When a neutral O vacancy (site 1 of 3) in BaBiBO4 [P-1] (28-atom cell) is calculated with RS-DDH, the calculated maximum gap around the Fermi energy is 3.157 eV and the calculated HOMO-LUMO gap is 3.157 eV.
When a Hg_B center (site 3 of 3) in BeB2C2 [Pmmn] (1 in every 16 substituted) is calculated with DD-r2SCANH, the calculated maximum gap around the Fermi energy is 0.500 eV, the total spin magnetic moment of the cell is 1 μ_B and the highest spin magnetic moment among all atomic sites is 0.191 μ_B.
We ran DFT-HSE06 on a Bi_Sn center (site 1 of 2) in Pb3Sn3S2Se4 [P-3m1] (1 in every 12 substituted) and found that its calculated maximum gap around the Fermi energy is 0.262 eV and its calculated HOMO-LUMO gap is 0.000 eV.
We ran DFT-r2SCAN on a Li_i⁰ center in ordered Cs0.6Li0.4Br [Imm2] (periodic cell with 30 atoms) and found that its calculated maximum gap around the Fermi energy is 4.315 eV and its calculated HOMO-LUMO gap is 0.114 eV.